Task: estimate the r2SCAN+rVV10 result for Ba2BiSb2 (P4/mbm).
Answer: occupation n_5p per Ba atom 6.0, centroid of the occupied Ba 5p PDOS (E<sub>F</sub> = 0) -14.09 eV, occupation n_6s per Bi atom 1.9, centroid of the occupied Bi 6s PDOS (E<sub>F</sub> = 0) -10.82 eV, occupation n_6p per Bi atom 3.7 and centroid of the occupied Bi 6p PDOS (E<sub>F</sub> = 0) -2.29 eV

Task: estimate the r2SCAN result for orthorhombic Sc<sub>2</sub>RhPt<sub>5</sub> (Pbam).
Answer: occupation n_3d per Sc atom 1.9, centroid of the occupied Sc 3d PDOS (E<sub>F</sub> = 0) -2.97 eV, occupation n_4d per Rh atom 8.3, centroid of the occupied Rh 4d PDOS (E<sub>F</sub> = 0) -2.34 eV, occupation n_5d per Pt atom 8.9 and centroid of the occupied Pt 5d PDOS (E<sub>F</sub> = 0) -3.47 eV

Task: estimate the r2SCAN+rVV10 result for C11H15N3O6S (P21).
Answer: occupation n_2p per N atom 3.7, band center ε_2p − E<sub>VBM</sub> of occupied N states -5.35 eV, occupation n_3p per S atom 1.7 and band center ε_3p − E<sub>VBM</sub> of occupied S states -7.31 eV

Q: What does r2SCAN give for tetragonal Zr<sub>2</sub>MoGa (P4/mmm)?
A: The occupation n_4p per Ga atom is 2.3 and the centroid of the occupied Ga 4p PDOS (E<sub>F</sub> = 0) is -2.23 eV.

Task: estimate the r2SCAN result for tetragonal YFeBN (P4/nmm).
Answer: occupation n_2p per N atom 4.1 and centroid of the occupied N 2p PDOS (E<sub>F</sub> = 0) -4.59 eV

Task: estimate the r2SCAN result for Sr2MnIr3Ge4 (P-4m2).
Answer: occupation n_3d per Mn atom 5.6, centroid of the occupied Mn 3d PDOS (E<sub>F</sub> = 0) -3.05 eV, occupation n_5d per Ir atom 8.2, centroid of the occupied Ir 5d PDOS (E<sub>F</sub> = 0) -2.83 eV, occupation n_4s per Ge atom 1.5 and centroid of the occupied Ge 4s PDOS (E<sub>F</sub> = 0) -9.14 eV

Task: estimate the r2SCAN+U result for tetragonal Fr<sub>3</sub>WF<sub>7</sub> (P4/mbm).
Answer: occupation n_5d per W atom 3.3, band center ε_5d − E<sub>VBM</sub> of occupied W states -3.97 eV, occupation n_2p per F atom 5.7 and band center ε_2p − E<sub>VBM</sub> of occupied F states -4.55 eV

Task: estimate the r2SCAN result for monoclinic AgZnAl<sub>2</sub> (C2/m).
Answer: occupation n_4d per Ag atom 9.8, centroid of the occupied Ag 4d PDOS (E<sub>F</sub> = 0) -5.86 eV, occupation n_3d per Zn atom 9.9, centroid of the occupied Zn 3d PDOS (E<sub>F</sub> = 0) -7.97 eV, occupation n_3p per Al atom 2.5 and centroid of the occupied Al 3p PDOS (E<sub>F</sub> = 0) -4.22 eV